First-principles data

DFT (r2SCAN) run on PtCu2 [I4/mmm] finished: density of states within about 0.2 eV of the Fermi level = 0.332 states/eV per atom, mean Fermi velocity = 8.719 10⁵ m/s
DFT (r2SCAN) run on AgCu2Sb [R-3m], at 4.5 GPa finished: density of states within about 0.2 eV of the Fermi level = 0.290 states/eV per atom
PW91 run on Mo [Im-3m], +1.5% biaxial strain in the (001) plane, other dimensions held finished: density of states within about 0.2 eV of the Fermi level = 0.645 states/eV per atom, mean Fermi velocity = 7.624 10⁵ m/s
DFT (r2SCAN) run on B2 AuZn [Pm-3m] finished: density of states within about 0.2 eV of the Fermi level = 0.233 states/eV per atom, mean Fermi velocity = 15.21 10⁵ m/s
DFT (LDA) run on rock-salt ScN [Fm-3m], at 10 GPa finished: density of states within about 0.2 eV of the Fermi level = 0.038 states/eV per atom
WC run on PtNiSi [F-43m] finished: density of states within about 0.2 eV of the Fermi level = 0.598 states/eV per atom, mean Fermi velocity = 6.748 10⁵ m/s
DFT-PBEsol run on Ag2Cl3 [R-3c] finished: density of states within about 0.2 eV of the Fermi level = 1.111 states/eV per atom
rev-vdW-DF2 run on VSSe [P-6m2] finished: density of states within about 0.2 eV of the Fermi level = 0.583 states/eV per atom, spin polarisation near the Fermi level = -23.84 %, largest spin moment on one atom = 0.729 μB
DFT (LDA) run on Fe3Co [Imm2] (remark: doubtful) finished: density of states within about 0.2 eV of the Fermi level = 1.392 states/eV per atom, mean Fermi velocity = 2.758 10⁵ m/s
DFT-PBE run on Ta4ZrN5 [P-6m2] finished: density of states within about 0.2 eV of the Fermi level = 0.232 states/eV per atom
rSCAN run on MnVAsP [P3m1] (remark: doubtful) finished: density of states within about 0.2 eV of the Fermi level = 0.480 states/eV per atom, mean Fermi velocity = 3.138 10⁵ m/s, spin polarisation near the Fermi level = -26.02 %, largest spin moment on one atom = 2.590 μB
DFT-PBE run on ZrTiN2 [R-3m] finished: density of states within about 0.2 eV of the Fermi level = 0.404 states/eV per atom, mean Fermi velocity = 6.565 10⁵ m/s
DFT-PBEsol run on VMoC2 [R-3m] finished: density of states within about 0.2 eV of the Fermi level = 0.545 states/eV per atom, mean Fermi velocity = 5.299 10⁵ m/s
DFT (LDA) run on ZrTi3Si4 [Pm], -1% biaxial strain in the (001) plane finished: density of states within about 0.2 eV of the Fermi level = 0.302 states/eV per atom, energy relative to the unstrained cell = 3.257 meV/atom, mean in-plane stress, positive in tension = -3.054 GPa
DFT-PBE run on AgCuAl2 [P-6m2] finished: density of states within about 0.2 eV of the Fermi level = 0.251 states/eV per atom, mean Fermi velocity = 9.016 10⁵ m/s, Drude plasma energy (mean over directions) = 6.649 eV, Drude plasma energy (in the basal plane) = 6.677 eV, Drude plasma energy (along c) = 6.593 eV, resistivity times mean free path, ρλ (mean over directions) = 12.04 10⁻¹⁶ Ω m²
DFT (r2SCAN) run on IrCoSi2 [Pmn21] finished: density of states within about 0.2 eV of the Fermi level = 0.348 states/eV per atom
DFT-PBE run on TaTiSi2 [R-3m], on the lattice of WTiSi2 finished: density of states within about 0.2 eV of the Fermi level = 0.580 states/eV per atom, mean Fermi velocity = 4.220 10⁵ m/s
DFT (r2SCAN) run on Ti2NbN3 [I4/mmm], +1.5% biaxial strain in the (001) plane finished: density of states within about 0.2 eV of the Fermi level = 0.445 states/eV per atom, energy relative to the unstrained cell = 8.985 meV/atom, mean in-plane stress, positive in tension = 9.644 GPa
DFT-PBEsol run on FeNiB2 [P21/m], +1.5% uniaxial strain along [100], other dimensions held (remark: doubtful: the average over energy may be far from the value at the Fermi level itself, and can even change the other way) finished: density of states within about 0.2 eV of the Fermi level = 0.402 states/eV per atom
DFT-PBE run on ScAg2Al [Fm-3m] finished: density of states within about 0.2 eV of the Fermi level = 0.407 states/eV per atom, mean Fermi velocity = 5.992 10⁵ m/s, Drude plasma energy (mean over directions) = 4.738 eV, resistivity times mean free path, ρλ (mean over directions) = 13.85 10⁻¹⁶ Ω m²
r2SCAN+rVV10 run on ThNi2P2 [P4/nmm], +2.25% biaxial strain in the (100) plane, other dimensions held finished: density of states within about 0.2 eV of the Fermi level = 0.430 states/eV per atom
DFT-PBEsol run on WRuN [P4/nmm], +2.4% uniaxial strain along [100] finished: density of states within about 0.2 eV of the Fermi level = 0.693 states/eV per atom, uniaxial stress, positive in tension = 11.22 GPa
DFT (r2SCAN) run on Ir2Ni2SiGe3 [Pm] finished: density of states within about 0.2 eV of the Fermi level = 0.295 states/eV per atom
DFT-PBEsol run on HfTiSi2 [P21/m], +2.4% biaxial strain in the (001) plane finished: density of states within about 0.2 eV of the Fermi level = 0.286 states/eV per atom, energy relative to the unstrained cell = 15.44 meV/atom, mean in-plane stress, positive in tension = 6.462 GPa
DFT-PBEsol run on fcc Ag, at 9 GPa finished: density of states within about 0.2 eV of the Fermi level = 0.251 states/eV per atom, mean Fermi velocity = 14.52 10⁵ m/s, melting point = 1646 K; vs expt.: Ag (fcc, Fm-3m) at ambient pressure: melting point = 960.5 °C (in vacuum or in graphite crucible)
DFT-PBEsol run on ZrTa3Si4 [Pmm2], at 6 GPa finished: density of states within about 0.2 eV of the Fermi level = 0.415 states/eV per atom
DFT-PBE run on MnRhCd2 [Fm-3m], at 6 GPa finished: density of states within about 0.2 eV of the Fermi level = 0.592 states/eV per atom, mean Fermi velocity = 4.635 10⁵ m/s, spin polarisation near the Fermi level = -29.46 %, largest spin moment on one atom = 3.631 μB
DFT (r2SCAN) run on Zr2CSn MAX phase, +1.6% uniaxial strain along [11-20] finished: density of states within about 0.2 eV of the Fermi level = 0.371 states/eV per atom, energy relative to the unstrained cell = 2.730 meV/atom, uniaxial stress, positive in tension = 3.119 GPa
DFT-PBE run on Co4HfZrSi4 [Cmmm] finished: density of states within about 0.2 eV of the Fermi level = 0.507 states/eV per atom
DFT (r2SCAN) run on ZrTe2 [P-3m1] finished: density of states within about 0.2 eV of the Fermi level = 0.272 states/eV per atom, mean Fermi velocity = 5.136 10⁵ m/s
DFT (r2SCAN) run on IrNi3Si4 [Pm] finished: density of states within about 0.2 eV of the Fermi level = 0.252 states/eV per atom
DFT-PBEsol run on Ga5AsSb4 [R3m], +2% biaxial strain in the (10-10) plane, other dimensions held finished: density of states within about 0.2 eV of the Fermi level = 0.029 states/eV per atom, energy relative to the unstrained cell = 8.088 meV/atom, mean in-plane stress, positive in tension = 2.397 GPa